formula	case	theory	remark	result
clean (0001) surface of β-Si3N4	Ga atom (in C2H5Ga; bonded to C, and to 3 N of the surface) of reacted GaEt3 (split into C2H5Ga (on N) and 2 × C2H5 (on Si)), adsorbed at a surface density of 0.67 × 10¹⁴ per cm²	r2SCAN+rVV10	the surface is metastable, as it has a lower form; other products may be lower	bond length Ga-C 2.00 Å; shortest bond length Ga-N (to the surface) 2.01 Å; longest bond length Ga-N (to the surface) 2.12 Å; height above the adsorbate-free surface's top heavy atom 0.3 Å
Si0.5Ge0.5(100)-(2×1), with one H on each dimer atom	Ga atom (in C2H6Ga; bonded to 2 C, and to Si of the surface) of the adsorbed product of the step Si-H* + GaMe3 → Si-GaMe2* + CH4, coverage 0.82 per nm²	r2SCAN+rVV10	one random arrangement of the alloy; the product may have lower forms	bond length Ga-C 1.96 Å; bond length Ga-Si (to the surface) 2.40 Å; height above the adsorbate-free surface's top heavy atom 2.2 Å